Simulation summary

an extra Pd atom in hydrogenated amorphous silicon carbonitride (SiCN:H) with 39% H, charge +2, Fermi level at mid-gap, mean over cells' lowest sites by DD-PBE0 on r2SCAN geometries (remark: not checked against measurements; the glass is a bond-switching model; the glass settled further in some cells) → solution energy (against a free Pd atom) 0.59 eV
TaB2 [P6/mmm], V on Ta's site by r2SCAN (remark: not checked against measurements; the ideal crystal is unstable in this method) → solution energy (against bulk V and bulk Ta) -0.32 eV
additional W atom dissolved in a-SiC:H (42% H), q = +1, midgap Fermi level, mean over the most stable site in each supercell by HSE06 on r2SCAN geometries (remark: not checked against measurements; the glass is a bond-switching model; an electronic state is unsure) → solution energy (against a free W atom) -3.48 eV
an extra Ni atom in amorphous Si2N2O, charge +2, Fermi level at mid-gap, mean over cells' lowest sites by DD-PBE0 on r2SCAN geometries (remark: not checked against measurements; a learned potential made the glass; the guest binds to a flaw of the glass in some cells) → solution energy (against a free Ni atom) -0.94 eV
OsAl [Pm-3m], Sn on Os's site, rich limits set by the pure elements or spontaneous vacancies, ignoring other compounds by PBEsol on r2SCAN geometries (remark: not checked against measurements) → solution energy (Os-rich, Sn from bulk Sn) 1.23 eV, solution energy (Al-rich, Sn from bulk Sn) 0.53 eV
HfB2 [P6/mmm], aluminum on the hafnium site (Al_Hf), rich limits from the elemental reference phases or the onset of spontaneous vacancy formation, neglecting secondary compound phases by PBEsol on r2SCAN geometries (remark: not checked against measurements; may not be converged with the cell's size) → solution energy (Hf-rich, Al from bulk Al) 3.58 eV, solution energy (B-rich, Al from bulk Al) 0.34 eV
Ni2Al3 [P-3m1], boron at an interstitial site (B_i), most stable site, B taken from α-rhombohedral B by PBEsol on rescaled r2SCAN geometries (remark: not checked against measurements; the lowest interstitial has a host atom off its site, which may take a high barrier to reach; in the undisturbed crystal it would dissolve less, bind to vacancies more strongly and perhaps move faster) → solution energy (without zero-point energy) 1.64 eV
NbSi2 [P6222], W on Si's site by PBEsol on r2SCAN geometries (remark: not checked against measurements) → solution energy (against bulk W and bulk Si) 2.84 eV
Pt [Fm-3m], interstitial I, most stable site, I taken from I2 gas by PBEsol on rescaled r2SCAN geometries (remark: not checked against measurements; run without spin, though r2SCAN would give the crystal moments; the small cell strains the interstitial, raising its energy) → solution energy (without zero-point energy) 7.62 eV, solution energy (with zero-point energy from r2SCAN) 7.65 eV
TaN [P-62m], gold at an interstitial site (Au_i) by r2SCAN (remark: not checked against measurements; may not be converged with the cell's size; it pushes an atom of N off its site) → solution energy (against bulk Au) 9.71 eV
In_i in amorphous Zr2Al2O7, q = +2, midgap Fermi level, mean over the most stable site in each supercell by HSE06 on r2SCAN geometries (remark: not checked against measurements; a learned potential made the glass) → solution energy (against a free In atom) -1.11 eV
Nb2N [P-31m], Cl trapped at a vacancy of Nb, Cl coordinated by 5 Nb and 4 N, vacancy formation energy included, Cl from HCl releasing H2, removed Nb referenced to elemental Nb by r2SCAN (remark: not checked against measurements) → solution energy (without zero-point energy) 3.77 eV, solution energy (with zero-point energy) 3.77 eV
Ni2Si [Pnma], tungsten on the silicon site (W_Si), rich limits from the elemental reference phases or the onset of spontaneous vacancy formation, neglecting secondary compound phases by PBEsol on r2SCAN geometries (remark: not checked against measurements) → solution energy (Ni-rich, W from bulk W) 1.12 eV, solution energy (Si-rich, W from bulk W) 3.00 eV
Ru2Al3 [I4/mmm], Zr on Al's site, the lowest of the inequivalent sites, rich limits set by the pure elements or spontaneous vacancies, ignoring other compounds by PBEsol on r2SCAN geometries (remark: not checked against measurements) → solution energy (Ru-rich, Zr from bulk Zr) -1.24 eV, solution energy (Al-rich, Zr from bulk Zr) -0.12 eV
Zn_i in amorphous Ta39Al14N47, relaxed from the largest voids, site-averaged by RPBE on r2SCAN geometries (remark: not checked against measurements; a learned potential made the glass; the glass settled further at some sites) → solution energy (against bulk Zn) 1.81 eV
Ti_i in amorphous Si3N4, q = +2, midgap Fermi level, mean over the most stable site in each supercell by HSE06 on r2SCAN geometries (remark: not checked against measurements; a learned potential made the glass; the guest binds to a flaw of the glass in some cells; charge or spin leaves the guest in some cells; this method may prefer other sites) → solution energy (against a free Ti atom) -4.40 eV
Ta2N [P-31m], rhodium at an interstitial site (Rh_i) by RPBE on r2SCAN geometries (remark: not checked against measurements; a lower, disordered structure isn't counted) → solution energy (against bulk Rh) 5.41 eV
MoN [Pnma], magnesium at an interstitial site (Mg_i) by RPBE on r2SCAN geometries (remark: not checked against measurements; the perfect host can distort, which makes this less sure) → solution energy (against bulk Mg) 6.68 eV
NbB2 [P6/mmm], Ge on Nb's site by RPBE on r2SCAN geometries (remark: not checked against measurements) → solution energy (against bulk Ge and bulk Nb) 4.94 eV
RuSi [Pm-3m], Sc on Si's site, rich limits set by the pure elements or spontaneous vacancies, ignoring other compounds by optB86b-vdW on r2SCAN geometries (remark: not checked against measurements) → solution energy (Ru-rich, Sc from bulk Sc) -1.63 eV, solution energy (Si-rich, Sc from bulk Sc) -1.02 eV
Ta4N3 [I4/mmm], lithium at an interstitial site (Li_i), ordered-vacancy NaCl-type structure by r2SCAN (remark: not checked against measurements; the ideal crystal is unstable in this method) → solution energy (against bulk Li) 3.96 eV
Ta2AlC [P63/mmc], zirconium on the tantalum site (Zr_Ta) by PBEsol on r2SCAN geometries (remark: not checked against measurements) → solution energy (against bulk Zr and bulk Ta) -0.38 eV
Mo2C [Pbcn], N trapped at a vacancy of Mo, N coordinated to 5 Mo, host C displaced off-site, vacancy formation energy included, N from NH3 releasing H2, removed Mo referenced to elemental Mo by RPBE on rescaled r2SCAN geometries (remark: not checked against measurements) → solution energy (without zero-point energy) 3.34 eV, solution energy (with zero-point energy from r2SCAN) 2.93 eV
Ir_i in amorphous Al2SiO5, q = +2, midgap Fermi level, mean over the most stable site in each supercell by r2SCAN (remark: not checked against measurements; a learned potential made the glass) → solution energy (against bulk Ir) 5.36 eV, solution energy (against a free Ir atom) -1.75 eV
NbN [P-6m2], interstitial F, most stable site, F next to 3 Nb and 6 N, F taken from HF with release of H2 by r2SCAN (remark: not checked against measurements) → solution energy (without zero-point energy) 3.24 eV, solution energy (with zero-point energy) 3.24 eV
ScAl [Pm-3m], hafnium on the aluminum site (Hf_Al) by RPBE on r2SCAN geometries (remark: not checked against measurements) → solution energy (against bulk Hf and bulk Al) 0.76 eV
TiAlN2 [I41/amd], Cd on Ti's site, an ordered alloy by PBEsol on r2SCAN geometries (remark: not checked against measurements) → solution energy (against bulk Cd and bulk Ti) 5.86 eV
TiSi2 [Cmcm], Co on Si's site, the lowest of the inequivalent sites, rich limits set by the pure elements or spontaneous vacancies, ignoring other compounds by PBEsol on r2SCAN geometries (remark: not checked against measurements) → solution energy (Ti-rich, Co from bulk Co) -1.13 eV, solution energy (Si-rich, Co from bulk Co) -0.13 eV
an extra Ti atom in amorphous Cu50Zr50, relaxed from the largest voids, mean over sites by PBEsol on r2SCAN geometries (remark: not checked against measurements; a learned potential made the glass) → solution energy (against bulk Ti) 0.55 eV, solution energy at the easiest hop's saddle (against bulk Ti) 1.26 eV
TaC [Fm-3m], P trapped at a vacancy of Ta, P next to 3 C, including the vacancy's formation, P taken from PH3 with release of H2, removed Ta referred to the pure element by RPBE on rescaled r2SCAN geometries (remark: not checked against measurements) → solution energy (without zero-point energy) 4.54 eV, solution energy (with zero-point energy from r2SCAN) 4.37 eV
additional nickel atom in an a-C:H matrix with 36 atomic percent hydrogen, q = +2, midgap Fermi level, mean over the most stable site in each supercell by PBEsol on r2SCAN geometries (remark: not checked against measurements; the glass is a bond-switching model; charge or spin leaves the guest in some cells; an electronic state is unsure) → solution energy (against bulk Ni) 4.43 eV, solution energy (against a free Ni atom) -1.03 eV
an extra Ge atom in amorphous Ta40W35Si25, relaxed from the largest voids, mean over sites by PBEsol on r2SCAN geometries (remark: not checked against measurements; a learned potential made the glass; an estimate, as the glass settled further at some sites; the glass settled further at some sites) → solution energy (against bulk Ge) 0.54 eV